Computed values

## Ba2PdPH (space group P21/m)
MS2 results
calculated smallest direct gap: 0.628 eV